Simulation summary

r2SCAN+U+rVV10 predicts that NiBrCl (Pmn21) has an atomic volume of 22 A^3/atom. r2SCAN+rVV10 predicts that Ba3AsP (Cmmm) has an atomic volume of 38 A^3/atom. r2SCAN+rVV10 predicts that the yttrium bismuth antimonide Y3BiSb2 (Immm) has an atomic volume of 30 A^3/atom. r2SCAN gives the cesium strontium mercury fluoride Cs2SrHgF6 (Fm-3m) an atomic volume of 20 A^3/atom.